Computed values

Compound	Space group	Theory	Result
LiBiO₂(OH)₂	P2₁/c	r2SCAN+D4	volume per atom 9.3 Å^3/atom
UPt₆Al	Cmmm	r²SCAN	volume per atom 16.3 Å^3/atom
Mg₂CrVN₄ (10-1) surface	P2/m	r²SCAN	surface energy per unit area 1.15 J m-2
Ca₄Ni₃FeO₈	R-3m	r2SCAN+U	volume per atom 11.3 Å^3/atom